DFT results

Calculations on TaSe₂ in Cmcm, #63 with r2SCAN+D3(BJ) yield an a-axis lattice constant of 3.449 angstrom, a cell parameter along the b axis of 5.978 angstrom, a unit-cell parameter c of 12.97 angstrom, a ρ of 8.421 g/cm^3, a mean distance to the closest neighbouring atom of 2.593 angstrom and a mean interatomic distance between tantalum and its 6 nearest neighbouring atoms of 2.593 angstrom. Experiment gives TaSe2 (2H, P63/mmc) a density of 8.66 g/cm³.
Calculations on a Bi dopant on a Te site (Bi_Te) in MgZn₃Se₃Te in P3m1, #156 (substituted fraction x = 1/4) with GAM (remark: doubtful: it includes the strain energy of another functional's geometry) yield a substitution energy of 1.9 eV.
With r2SCAN+SOC, we obtain for a neutral Ga vacancy (next to 2 N) in Ga4Al4N5As3 in Cm (32-atom cell) a near-Fermi-level density of states (DOS, window half-width ≈ 0.4 eV) of 0.148 states/eV per atom.
Calculations on BiTlF₆ in R-3, #148 with DFT-LDA yield a computed widest DOS gap near the Fermi level E_F of 2.447 eV and a computed energy of the lowest unoccupied state relative to the highest occupied state of 2.447 eV.
Calculations on Ti3Al in Pmmn with DFT-LDA (remark: doubtful: it includes the strain energy of another functional's geometry) yield an E_f of -0.3 eV atom⁻¹. Experiment gives Ti3Al (ε) a formation enthalpy of -110 kJ/mol.
With HISS+SOC, we obtain for a (10-10)-oriented Ca₃PtAl₃Sn₂ surface in P-62m, #189 (12.5 Å thick film) a computed band-gap energy of 0.0 eV.
Calculations on a (1 1 0)-oriented SrV₂O₆ surface in C2/m, #12 (10.0 Å thick film) with HSE06 hybrid DFT (remark: doubtful: the cells may differ in a second way, such as a distortion that only some of them made, so their differences needn't come from the stated change) yield a computed band-gap energy of 4.1 eV.
Calculations on Al substituting for Mg (site 3 of 3) in Mg5In in C2/m (1 in 45) with DFT (PBEsol) yield a near-Fermi-level density of states (DOS, window half-width ≈ 0.4 eV) of 0.399 states/eV per atom.
Calculations on Sb substituting for Bi in Bi4Si3O12 in I-43d (1 in 8) with HSE06 hybrid DFT yield a substitution energy of 0.0 eV.
With BEEF-vdW, we obtain for a (1 0 0)-oriented ThCuPO surface in P4/nmm, #129 (3.9 Å thick film) an electron affinity of 4.1 eV.
With r2SCAN meta-GGA, we obtain for a Sb dopant on a Ta site (Sb_Ta) (site 2 of 2) in TiTa₂WN₄ in P3m1, #156 (x_Sb = 25%) a near-Fermi-level density of states (DOS, window half-width ≈ 0.4 eV) of 0.277 states/eV per atom.
With DFT-LDA, we obtain for a neutral Zn vacancy in HgZn2Te3 in Cm (30-atom cell, from the pure elements) (remark: doubtful) an E_f of 1.8 eV.
Calculations on BaYSe₂F in P4/mmm, #123 with HSE06 hybrid DFT yield a computed widest DOS gap near the Fermi level E_F of 2.395 eV and a computed energy of the lowest unoccupied state relative to the highest occupied state of 2.395 eV.
Calculations on Tl6AsPO8 in P3 with MACE-MPA-0 (machine-learned potential) yield an incompressibility of 8 GPa.
With r2SCAN meta-GGA, we obtain for UNi₄Pt in R3m, #160 an E_f of -0.3 eV atom⁻¹.
With DFT (PBEsol), we obtain for CuHgO₂ in C2/m, #12 a minimum nearest-neighbour distance of 1.913 angstrom.
Calculations on the (100) surface of K2HOBr in P21/m (19.0 Å film) with HSE06 hybrid DFT yield a γ_surf of 0.2 J/m^2.
With BEEF-vdW, we obtain for ScFeCo2Sb2 in Pmn21 a near-Fermi-level density of states (DOS, window half-width ≈ 0.4 eV) of 0.500 states/eV per atom, a spin polarisation in the vicinity of the Fermi level of 39.95 % and a maximum spin magnetic moment on a single atom of 2.697 μ_B.
With HISS, we obtain for PtAuGa₂ in P-3m1, #164 a near-Fermi-level density of states (DOS, window half-width ≈ 0.4 eV) of 0.297 states/eV per atom.
With DFT (PBEsol), we obtain for Hf₂ZnIn in P4/mmm, #123 a computed band-gap energy of 0.0 eV.
With LAK, we obtain for MgPb₂Sn₂Se₅ in Imm2, #44 a CBM effective mass of 0.22 m0.
Calculations on LaLu₅IrTe₂ in Amm2, #38 with MACE-MPA-0 (machine-learned potential) yield an incompressibility of 66 GPa.
With r2SCAN meta-GGA, we obtain for a (1 0 0)-oriented CaRuAsF surface in P4/nmm, #129 (12.1 Å thick film) a computed band-gap energy of 0.0 eV.
With r2SCAN+SOC, we obtain for La₂PtPd₂ in Immm, #71 a near-Fermi-level density of states (DOS, window half-width ≈ 0.2 eV) of 0.534 states/eV per atom.